Simulation summary

| Crystal | System | Functional | Remark | Voronoi volume of the O solute [Å³] |
|---|---|---|---|---|
| interstitial O at the metastable form of the coincidence interface of NiAl(110) with N-terminated wurtzite AlN(000-1) | optimal segregation site, A = 0.93 nm² per solute, coincidence lattice of 8:11 surface meshes, azimuthal rotation 12.4°, AlN strained by 3.7% and -2.7% | r2SCAN | an idealized interface, with no sites tried inside the AlN; the clean interface may be only metastable | 11.8 |